Simulation summary

CsPbBrCl2 (P4/mmm), +2.25% uniaxial strain along [001], other dimensions held
functional: PBE
energy difference ΔE with respect to the unstrained lattice: 2.341 meV/atom
applied uniaxial stress (σ > 0 for tension): 0.880 GPa
hole effective mass (harmonic mean over directions): 0.206 mₑ

Bi4AsTe4I (C2/m), +3% biaxial strain in the (100) plane
functional: PBE+D3
mean atomic volume: 34.9 Å3/atom